{"compound": "orthorhombic Cu2TlCsO2", "space_group": "Imm2, no. 44", "method": "r2SCAN+U", "theoretical energy gap [eV]": 1.81}
{"compound": "orthorhombic ZnMgSi2P4", "space_group": "P222_1, no. 17", "method": "an optimally tuned hybrid with spin-orbit coupling", "theoretical energy gap [eV]": 2.17}
{"compound": "tetragonal Au6Y2Lu", "space_group": "I4/mmm, no. 139", "method": "DFT (r2SCAN)", "theoretical energy gap [eV]": 0.00}
{"compound": "HfTi3N4", "space_group": "Pm-3m", "method": "DFT (r2SCAN)", "theoretical energy gap [eV]": 0.00}